Calculated properties

[LDA] α-cristobalite-like CO2 (space group No. 92), -3.6% biaxial strain in (001), no Poisson relaxation: orientationally averaged electronic relative permittivity ε_r,∞ = 3.359, directionally averaged long-wavelength refractive index = 1.833, signed birefringence (n_ε − n_ω) = 0.034 [lab value: unstrained CO2 (cubic): refractive index 1.4 (at 589 nm, solid CO2)]